crystal; symmetry; system; theory; remark; CBM effective mass [mₑ]
Rb4O8ICl3; Imm2; -; r²SCAN; -; 0.90
W2Mo3S2Se8; Cm; sheet, 1 layer; HSE12s; -; 0.40
Cs₄MgP₂ (cesium magnesium phosphide); R-3m, #166; -; PBEsol; -; 0.26
GeS₄Se₄SiSn₂; P1, #1; -; rev-vdW-DF2; doubtful: the gap is so narrow that the bands may be inverted; 0.40
Be₃HgZn₂Te₆ (beryllium mercury zinc telluride); Cm, #8; -; HSE06; doubtful; 0.40
S₇SeZr₄; R3m, #160; -; mTASK; -; 0.38
Cu2CoIrS4; Pm; -; LDA; -; 0.42
At₂Cd; R-3m, #166; two-dimensional (2D) nanosheet, 4 layers; LAK; -; 0.15
Hf2ZrS4Se2; Cm; sheet, 1 layer; MGGAC; doubtful; 0.47
ZrMoO₅ (zirconium molybdenum oxide); C2/c, #15; -; PBEsol; -; 0.96
WMo2S5Te; Cm; sheet, 1 layer; rVV10; -; 0.57
Ag₂SiTe₃; Cmc2₁, #36; -; r²SCAN; -; 0.12
As₂Cu₃La₃Mg₃P₄; Cm, #8; -; vdW-DF2; doubtful; 0.54
S₄TeZr; C2/m, #12; two-dimensional (2D) nanosheet, 5 layers; rVV10; -; 0.19
Cs₃NaAu₂As₂ (cesium sodium gold arsenide); Pm, #6; -; PBEsol; -; 0.49
AlZrTaO₆ (aluminum zirconium tantalum oxide); P4₂nm, #102; -; r2SCAN+D3(BJ)-ATM; -; 1.21
In₄S₃Se₃; Pm, #6; -; HSE06+D3(BJ); -; 0.17
HfS₁₂Sn₂Ti₂Zr; P1, #1; -; LDA; -; 0.71
LuInI₆ (lutetium indium iodide); C2, #5; two-dimensional (2D) nanosheet, 2 layers; mBEEF; doubtful; 0.94
bismuth selenide bromide; P3m1, #156; two-dimensional (2D) nanosheet, 2 layers; rVV10; -; 0.29
BaGe₃Se₃Te; Cm, #8; -; r²SCAN; -; 0.25
Cs₄Pd₂SeTe₃; Pm, #6; -; r2SCAN+D3(BJ); -; 0.78
BaSr₃O₈ (barium strontium oxide); Fmmm, #69; -; r²SCAN; doubtful; 0.74
Sr₃PbTe₄ (strontium lead telluride); P4/mmm, #123; -; r²SCAN; -; 0.18